{"compound": "Li₂TaNbO₆", "space_group": "R3, rhombohedral", "method": "TPSS", "remark": "doubtful: it includes the strain energy of another functional's geometry", "formation energy [eV atom⁻¹]": -2.67}
{"compound": "VSnSe₄", "space_group": "P3̄m1, trigonal", "system": "+2.25% equibiaxial strain in (0001)", "method": "PBE+D3(BJ)", "volume per atom [Å³ per atom]": 22.8}
{"compound": "MnNbSi2", "space_group": "P21", "system": "-0.8% uniaxial strain along [010]", "method": "GGA-PBEsol", "longest Mn bond length in the first coordination shell [Å]": 2.282, "average transverse strain [%]": 0.241}
{"compound": "Pb₃CdSe₄", "space_group": "R3̄m, rhombohedral", "method": "GFN1-xTB (tight binding)", "volume per atom [Å³ per atom]": 25.7}